Within rigid-ion Morse (force field), cubic TiSnSrBaO6 in F-43m, cubic (remark: doubtful: the cell and its end members may not have kept one structure) is found to have an energy of mixing ΔE_mix (reference states: Ba2SnTiO6 and Sr2SnTiO6, both in space group Fm-3m) of 4.221 meV atom⁻¹.